r2SCAN+rVV10 predicts that the (001) surface of Co2Cu (P2/m) (6.1 Å film) (remark: doubtful: it includes the strain energy of another functional's geometry) has a surface energy of 2.09 J/m².